Simulation summary

LC-ωPBE predicts that a Si dangling bond (backed by two C and one N) near the interface of nitrided SiO2 on 4H-SiC(11-20) (0.6 Å into the 4H-SiC from interface 1, total charge 0, reaction: Si• + HF → Si-F + H) (remark: one path at one site in one model; not checked against measurements) has a forward energy barrier of 0.80 eV. HISS gives a Si dangling bond (backed by two Si and one O) near the interface of SiO2 on Si(001) (model 3) (0.7 Å into the Si from interface 2, total charge 0, reaction: Si-H → H in one of that atom's back bonds) (remark: one path at one site in one model; the same calculation in HSE06 missed its lab check) a forward energy barrier of 2.18 eV, a back-reaction barrier, E<sub>b</sub>,rev of 0.10 eV and a ΔE<sub>rxn</sub> of 2.08 eV.